Calculated properties

non-crystalline InGaZnO4 carrying 6.9 OH per nm² of surface, surface Ga atom (bonded to 5 O; 4.4 Å below the adsorbate-free surface's top heavy atom) beside intact adsorbed Pt(MeCp)Me3, surface concentration Γ = 0.86 nm⁻²; PBEsol ΔSCF on r2SCAN+rVV10 geometries (remark: its lab check passed, but had no case like this; one small patch, and a learned potential made the glass; the surface is metastable, as it has a lower form; partly dissociated, with a bond stretched by over 18%; its calibration, in a metal, may not carry over; a bond of the surface opens); core-level Ga 2p3/2 binding energy (from the vacuum level of the adsorbate-free surface, calibrated to one measured line) 1121.78 eV
trimethylsilylated α-cristobalite SiO2(101) (2.4 OSiMe3/nm², 2.4 OH/nm²), C atom (in a molecule with no bond to the surface; bonded to 3 H and N; one of 6 alike) of intact adsorbed SiH(NMe2)3, surface concentration Γ = 0.61 nm⁻²; PBEsol ΔSCF on r2SCAN+rVV10 geometries (remark: its lab check passed, but had no case like this; one of several forms of this termination); core-level C 1s binding energy (from the vacuum level of the adsorbate-free surface, calibrated to one measured line) 290.24 eV
hydroxylated hexagonal La2O3(0001), with 10.0 OH per nm², reaction O-Ta(NtBu)(NEt2)2* + H2O → O-Ta(NtBu)(NEt2)(OH)* + HNEt2 (co-reactant's ligand exchange; following O-H* + Ta(NtBu)(NEt2)3 → O-Ta(NtBu)(NEt2)2* + HNEt2; the grafted Ta is bonded to one O and one OH of the surface), 1.20 nm² cell; r2SCAN+rVV10; zero-point correction to the activation barrier (from the adsorbed state) -0.11 eV; zero-point correction to the transition-state energy (relative to the separated reactants) -0.01 eV; zero-point correction to the adsorption energy before reaction 0.11 eV; zero-point correction to the reaction energy (from the separated reactants to the separated products) 0.12 eV
gas-phase dissociation Ta(NMe2)4⁺ → Ta(NMe2)3 + NMe2⁺ (rearranged); ωB97M-V//ωB97X-D3(BJ) (remark: not checked against measurements); dissociation energy at 0 K 4.96 eV